First-principles data

Q: What does HSE06 give for yttrium substituting for zirconium adjacent to interstitial hydrogen in Hf1 O4 Zr1 in Pc (net spin 1 μB at charge -1 and 0 μB at charge -2, in a metastable form at charge -1) (remark: one charge is never the lowest (negative U); such energies were too low in their lab check)?
A: The vertical emission energy if radiative (electron capture at charge -1) is 0.66 eV and the vertical photoionization energy (electron release from charge -2) is 4.99 eV.

Q: What does r²SCAN give for an O atom (bonded to 1 Ga and 3 Zn at 1.92 to 2.11 Å) in amorphous GaZnO_x (Ga/Zn = 1/5) (defect-free, quenched sample 6) (remark: such values missed their lab check; a learned potential made the glass)?
A: The quadrupole coupling C_Q of ¹⁷O is -2.87 MHz and the field-gradient asymmetry η is 0.43.

Q: What does G0W0@ωB97X-D3(BJ)//ωB97X-D3(BJ) give for gaseous InMe2(NHMe) (name: dimethyl(methylamido)indium) (remark: not checked against measurements)?
A: The binding energy of occupied level 8 (counted from the highest, with levels of like energy grouped) is 15.5 eV, the binding energy of occupied level 9 (counted from the highest, with levels of like energy grouped) is 20.7 eV, the binding energy of occupied level 10 (counted from the highest, with levels of like energy grouped) is 21.6 eV, the binding energy of occupied level 11 (counted from the highest, with levels of like energy grouped) is 23.7 eV, the binding energy of occupied level 12 (counted from the highest, with levels of like energy grouped) is 23.8 eV and the binding energy of occupied level 13 (counted from the highest, with levels of like energy grouped) is 26.2 eV.

Q: What does r²SCAN give for an O atom (bonded to 1 Ga and 3 Zn; 3.28 Å from the defect) at interstitial H (charge +1; as a hydroxyl; nearest metals Zn at 2.4 Å, Zn at 2.4 Å, Zn at 2.5 Å, In at 2.8 Å and Ga at 2.8 Å) in amorphous 1:3:6 indium-gallium-zinc oxide (remark: such values missed their lab check; a learned potential made the glass; includes a lasting rearrangement of the glass)?
A: The quadrupole coupling C_Q of ¹⁷O is 2.80 MHz and the field-gradient asymmetry η is 0.58.